Simulation summary

| compound | system | functional | remark | transition-state energy relative to that on the clean surface, both referenced to the gas phase [eV] |
|---|---|---|---|---|
| reaction Ir(C2H4)2(Cp)* → Ir(C2H4)2* + (Cp)* on Ir(211) precovered with 5.5 H per nm² | supercell area of 1.82 nm² | rev-vdW-DF2 | this method missed its lab check on clean surfaces' barriers; the barrier may be far too high, as the path may not begin at the reactant's lowest pose; the clean surface was searched harder than the layer | 3.13 |
| loss of one H atom from adsorbed CH₃CH₂OH to the Mo(110) surface, leaving CH₃CHOH* and H*, at a (CH₃)₃CN precoverage of 2.9 per nm² | supercell area of 1.75 nm² | r²SCAN+rVV10//rev-vdW-DF2 | the same calculation in rev-vdW-DF2 missed its lab check on clean surfaces' barriers; the clean surface's cell may differ in width | 0.38 |
| SiCl₄* → SiCl₃* + Cl* on Si-terminated C54-TiSi₂(111) with preadsorbed C₆H₆ at 1.7 nm⁻² | supercell area of 1.82 nm² | RPBE//rev-vdW-DF2 | the clean surface's cell may differ in width | -0.09 |
| (CH₃)₂NNH₂(a) → N(CH₃)₂(a) + NH₂(a) on Ru(0001) precovered with 2.9 × 10¹⁴ CH₂CHCH₂/cm² | supercell area of 1.02 nm² | RPBE//rev-vdW-DF2 | - | 1.26 |
| the reaction Rh(cod)(Cp)* → Rh(Cp)* + cod* on Rh(111) precovered with 7.6 CO per nm² | 1.57 nm² cell, cod: 1,5-cyclooctadiene | rev-vdW-DF2 | this method missed its lab check on clean surfaces' barriers; the barrier may be too high, as the path starts above the reactants' lowest state; DFT didn't follow the whole path; the clean surface's value is doubtful | -0.37 |
| formation of SiCl₂SiCl₃* and Cl* from Si₂Cl₆* on the Co/Si-terminated CoSi(100) slab at an initial coverage of 13.7 Si* per nm² | supercell area of 1.17 nm² | r²SCAN+rVV10//rev-vdW-DF2 | the same calculation in rev-vdW-DF2 missed its lab check on clean surfaces' barriers; the slab's lower magnetic state isn't used; it binds differently on the clean surface | 1.51 |
| SiH₂Cl₂* → SiHCl₂* + H* over Si-terminated CoSi₂(111) in the presence of 1.3 iPr-amd per nm² | 1.49 nm² cell, iPr-amd: N,N'-diisopropylacetamidinate | r²SCAN+rVV10//rev-vdW-DF2 | the same calculation in rev-vdW-DF2 missed its lab check on clean surfaces' barriers; the clean surface's cell may differ in width; the clean surface's value is doubtful; it binds differently on the clean surface | 0.44 |
| Cl loss from SiH₂Cl₂* to give SiH₂Cl* and Cl* on the Si-terminated (110) facet of Mo₃Si already carrying 8.9 Si adatoms per nm² | supercell area of 1.35 nm² | r²SCAN+rVV10//rev-vdW-DF2 | the same calculation in rev-vdW-DF2 missed its lab check on clean surfaces' barriers; it binds differently on the clean surface | 1.59 |
| reaction Mo(N(CH3)2)4* → Mo(CH3NCH2)(N(CH3)2)3* + H* on Si-terminated tetragonal MoSi2(112) precovered with 4.8 H per nm² | supercell area of 1.65 nm² | rev-vdW-DF2 | this method missed its lab check on clean surfaces' barriers; the surface itself rearranges; the clean surface was searched harder than the layer; the clean surface's value is doubtful | -0.29 |
| SiH₂I₂* dissociation into SiH₂I* and I* on Si-terminated TaSi₂(101̄2) with 9.2 preadsorbed Cl atoms per nm² | supercell area of 1.53 nm² | optB88-vdW//rev-vdW-DF2 | the same calculation in rev-vdW-DF2 missed its lab check on clean surfaces' barriers; the layer has a lower arrangement that the search missed; the barrier may be too high, as the path starts above the reactants' lowest state; the surface itself rearranges; counts from the reactant's rearranged layer; the top may be too high, as its layer is in a higher form than the reactant's; may include a further rebuilding of the surface; the layer is metastable; DFT didn't follow the whole path; it binds differently on the clean surface | 2.90 |
| the reaction H2* → 2 H* on Al/Sc-terminated Al3Sc(111) precovered with 16.4 Al per nm² | 1.16 nm² cell | rev-vdW-DF2 | this method missed its lab check on clean surfaces' barriers; it binds differently on the clean surface | 0.59 |
| dissociation of WOF₄* into WOF₃* and F* on the Si-terminated (112) surface of tetragonal WSi₂ precovered with 14.5 Si/nm² | supercell area of 1.24 nm² | optB88-vdW//rev-vdW-DF2 | the same calculation in rev-vdW-DF2 missed its lab check on clean surfaces' barriers; the search may have missed a lower arrangement of the layer; the clean surface's value is doubtful; it binds differently on the clean surface | 0.14 |
| the reaction HI* → H* + I* on Ru/Si-terminated CsCl-type RuSi(110) precovered with 5.1 I per nm² | 0.97 nm² cell | optB88-vdW//rev-vdW-DF2 | the same calculation in rev-vdW-DF2 missed its lab check on clean surfaces' barriers; the clean surface's value is doubtful | 0.25 |
| reaction Ta(N(CH3)2)2* → Ta(N(CH3)2)* + N(CH3)2* on Al-terminated Al3Ta(110) precovered with 17.2 Al per nm² | supercell area of 1.4 nm² | RPBE//rev-vdW-DF2 | a lower path, on which other bonds change too, may exist; the clean surface was searched harder than the layer | 0.06 |
| reaction SiH3CH3* → CH3* + SiH3* on Si-terminated PtSi(011) (axes b < a < c) precovered with 3.8 CH3 per nm² | supercell area of 1.58 nm² | optB88-vdW//rev-vdW-DF2 | the same calculation in rev-vdW-DF2 missed its lab check on clean surfaces' barriers; it binds differently on the clean surface | 0.03 |
| reaction Nb(CH₃)₃Cl₂* → Nb(CH₃)₂Cl₂* + CH₃* on Si-terminated NbSi₂(101̄2) whose surface already holds 6.5 CH₃ per nm² | supercell area of 1.53 nm² | r²SCAN+rVV10//rev-vdW-DF2 | the same calculation in rev-vdW-DF2 missed its lab check on clean surfaces' barriers; the barrier may be far too high, as the path may not begin at the reactant's lowest pose; the saddle has no imaginary mode on a rigid slab; the surface itself rearranges; the layer rearranges into a higher form than its reference, and a lower one may exist; may include a further rebuilding of the surface; it binds differently on the clean surface | 2.56 |